Calculated properties

Mg2H2O3 [P-3m1, no. 164], freestanding sheet, thickness 1 layer / revTPSS / electron affinity 0.83 eV
karrooite (MgTi2O5) [Cmcm, no. 63], (001)-oriented surface, 15.2 Å thick film / DFT-LDA / electron affinity 4.40 eV
Sr2ZrTiO6 [Fm-3m] / rigid-ion Morse (force field) / bulk modulus 173 GPa
Mg3ZnS4 [Cmmm, no. 65], neutral vacant zinc site, 32-atom supercell / DFT (PBEsol) (remark: doubtful: the moment doesn't fit the electron count, so bands are partly filled on this k-mesh) / net spin moment of the cell 0.806 μB / largest spin moment on one atom 0.080 μB
costibite CoSbS / DFT (r2SCAN) (remark: doubtful: it includes the strain energy of another functional's geometry) / formation energy -0.38 eV/atom
ScAl2N3 [P-3m1, no. 164], neutral hydrogen in an interstitial position, 36 atoms per supercell, pure elements as reference / DFT (r2SCAN) (remark: doubtful: it includes the strain energy of another functional's geometry) / formation energy 1.90 eV
Na4B2O5 [C2/c, no. 15] / PBE0@PBE / theoretical band gap 6.17 eV
CoNiO3 [R3c, no. 161] / hybrid DFT (HSE06) / largest spin moment on one atom 1.193 μB
In4AlGaN6 [Cm, no. 8] / r2SCAN+rVV10 / theoretical band gap 0.73 eV
NiAs-type CrSb, (10-10)-oriented surface, 13.7 Å thick film / WC (remark: doubtful: it includes the strain energy of another functional's geometry) / surface energy 1.15 J/m2
Mo3Se2S4, freestanding sheet / r2SCAN+rVV10 / mean in-plane Young's modulus of the sheet 127.1 N/m
Mg2CdZnO4 [P3m1, no. 156], neutral native zinc interstitial, 32-atom supercell / DFT (PBEsol) / largest shift of a host atom 1.260 Å
GaN, (001)-cut slab, ca. 8 Å thick / DFT (r2SCAN) / theoretical band gap 0.76 eV
Nb2As3P [Cm], (010) surface, 8.3 Å film / DFT (PBEsol) / work function 4.50 eV
ZnSiN2 [P3m1], Mg substituting for Zn, 1 in 9 / DFT (PBE) / lattice constant a 3.074 Å / lattice constant c 5.279 Å / mean distance from the doped site to its 4 nearest neighbours 2.012 Å / change in volume per atom 0.245 %
HfSnO4 [P2/c, no. 13], (001)-oriented surface, 7.9 Å thick film / PBE+rVV10L / electron affinity 3.88 eV